the reaction CH2C(CH2)CH2O* + O* → CH2C(CH2)CHO* + OH* on Ru(0001) | harmonic transition-state theory on rev-vdW-DF2 (remark: this method missed its lab check on barriers) | log10 of the forward rate constant in s⁻¹ (200 °C, per site at unit coverages) -2.6 | log10 of the forward rate constant in s⁻¹ (300 °C, per site at unit coverages) 0.2 | log10 of the forward rate constant in s⁻¹ (400 °C, per site at unit coverages) 2.2 | log10 of the backward rate constant in s⁻¹ (300 °C, per site at unit coverages) 2.9